First-principles data

1. pyrite-type MgSe$_{2}$ (Pa$\bar{3}$): HSE06@PBE calculated largest energy gap near the Fermi level 2.591 eV, calculated E$_{LUMO}$ − E$_{HOMO}$ 2.591 eV
2. orthorhombic SrAl$_{2}$Se$_{2}$Te$_{2}$ (Cccm): HSE06 calculated largest energy gap near the Fermi level 2.907 eV, calculated E$_{LUMO}$ − E$_{HOMO}$ 2.907 eV